Simulation summary

YVSe4 (space group P-1) | r²SCAN+rVV10 | mean Bader basin volume (Y) 15.4 Å³ | mean Bader basin volume (V) 10.5 Å³ | mean Bader basin volume (Se) 34.8 Å³
Zn2Sn (space group Cmcm) | DFT-r2SCAN | mean Bader basin volume (Zn) 15.9 Å³ | mean Bader basin volume (Sn) 24.2 Å³